First-principles data

We ran r2SCAN+rVV10 on a single molybdenum adatom on Al(111) whose surface layer is a quarter Mg (remark: this method missed its lab check on metal adatoms; functionals disagree on its spin; the added element's arrangement is assumed; one such structure, met by chance) and found that its adsorption energy from the free atom, once it has entered or rearranged the surface is -5.727 eV.
We ran r2SCAN+rVV10 on a single Hf adatom at an A step (with a square microfacet) of Au(111) (remark: this method missed its lab check on metal adatoms; one such structure, met by chance) and found that its adsorption energy from the free atom, once it has entered or rearranged the surface is -8.436 eV.